Calculated properties

H interstitial in amorphous SnO$_2$, -1 charge, hydroxyl H on an O linked to Sn at 2.12, 2.13 Å, next O at 2.65 Å from H by r2SCAN (remark: a learned potential made the glass; this method's wavenumbers just missed their lab check) => calculated harmonic O-H stretch frequency 3062 cm-1, O-H bond length 0.994 angstrom, net Bader charge of H 0.48 e
H_i defect in amorphous In-Ge oxide, cation ratio In:Ge = 5:1, q = +1, hydroxyl site: O coordinated by In (2.15 Å), In (2.26 Å), In (2.49 Å), next O 1.8 Å away from H by r2SCAN (remark: a learned potential made the glass; this method's wavenumbers just missed their lab check) => calculated harmonic O-H stretch frequency 3137 cm-1, O-H bond length 0.997 angstrom, net Bader charge of H 0.61 e
H_i defect in amorphous In-Mg oxide, cation ratio In:Mg = 5:1, -1 charge, hydroxyl H on an O linked to In at 2.14, 2.36 Å, next O at 1.51 Å from H by r2SCAN (remark: a learned potential made the glass; this method's wavenumbers just missed their lab check) => calculated harmonic O-H stretch frequency 2778 cm-1, O-H bond length 1.009 angstrom, net Bader charge of H 0.61 e
H interstitial defect in a low-density amorphous InGaZnO$_4$ network (5.24 g cm⁻³), +1 charge, hydroxyl H on an O linked to Zn at 1.91, 1.95 Å, next O at 2.32 Å from H by r2SCAN (remark: a learned potential made the glass; this method's wavenumbers just missed their lab check) => calculated harmonic O-H stretch frequency 3688 cm-1, O-H bond length 0.968 angstrom, net Bader charge of H 0.60 e
H_i defect in amorphous In-Hf oxide, cation ratio In:Hf = 5:1, q = +1, hydroxyl site: O coordinated by In (2.18 Å), In (2.32 Å), In (2.33 Å), next O 1.68 Å away from H by r2SCAN (remark: a learned potential made the glass; this method's wavenumbers just missed their lab check) => calculated harmonic O-H stretch frequency 3158 cm-1, O-H bond length 0.993 angstrom, net Bader charge of H 0.60 e
H_i defect in amorphous In-Ti oxide, cation ratio In:Ti = 5:1, q = -1, hydroxyl, r(O–Ti) = 1.93 Å, r(O–In) = 2.17 Å, r(H···O) = 1.53 Å for the next-nearest O by r2SCAN (remark: a learned potential made the glass; this method's wavenumbers just missed their lab check) => calculated harmonic O-H stretch frequency 2692 cm-1, O-H bond length 1.015 angstrom, net Bader charge of H 0.64 e
H_i defect in amorphous In-Hf-Zn oxide, cation ratio In:Hf:Zn = 3:1:2, q = -1, hydroxyl site: O coordinated by In (2.16 Å), In (2.29 Å), In (2.32 Å), next O 1.98 Å away from H by r2SCAN (remark: a learned potential made the glass; this method's wavenumbers just missed their lab check) => calculated harmonic O-H stretch frequency 3351 cm-1, O-H bond length 0.985 angstrom, net Bader charge of H 0.59 e
interstitial H in amorphous In-Mg-Zn oxide (In:Mg:Zn = 3:1:2), charge +1, as a hydroxyl whose O is bonded to Mg at 2.05 Å, Mg at 2.12 Å, In at 2.25 Å, with the next O 1.74 Å from H by r2SCAN (remark: a learned potential made the glass; this method's wavenumbers just missed their lab check) => calculated harmonic O-H stretch frequency 3363 cm-1, O-H bond length 0.980 angstrom, net Bader charge of H 0.60 e
H_i defect in amorphous In-W-Zn oxide, cation ratio In:W:Zn = 3:1:2, -1 charge, hydroxyl H on an O linked to In at 2.12, 2.13 Å, next O at 1.82 Å from H by r2SCAN (remark: a learned potential made the glass; this method's wavenumbers just missed their lab check) => calculated harmonic O-H stretch frequency 3295 cm-1, O-H bond length 0.987 angstrom, net Bader charge of H 0.61 e
H_i defect in amorphous In-La oxide, cation ratio In:La = 5:1, charge -1, as a hydroxyl whose O is bonded to In at 2.19 Å, In at 2.34 Å, In at 2.53 Å, La at 3.04 Å, with the next O 1.87 Å from H by r2SCAN (remark: a learned potential made the glass; this method's wavenumbers just missed their lab check) => calculated harmonic O-H stretch frequency 3465 cm-1, O-H bond length 0.977 angstrom, net Bader charge of H 0.57 e
H_i defect in amorphous In-Si oxide, cation ratio In:Si = 14:1, q = -1, hydroxyl site: O coordinated by In (2.35 Å), In (2.41 Å), In (2.41 Å), next O 1.86 Å away from H by r2SCAN (remark: a learned potential made the glass; this method's wavenumbers just missed their lab check) => calculated harmonic O-H stretch frequency 3362 cm-1, O-H bond length 0.983 angstrom, net Bader charge of H 0.58 e
H_i defect in amorphous Ga-Zn oxide, cation ratio Ga:Zn = 5:1, +1 charge, hydroxyl H on an O linked to Ga at 1.88, 1.91 Å, next O at 1.57 Å from H by r2SCAN (remark: a learned potential made the glass; this method's wavenumbers just missed their lab check) => calculated harmonic O-H stretch frequency 3030 cm-1, O-H bond length 0.997 angstrom, net Bader charge of H 0.65 e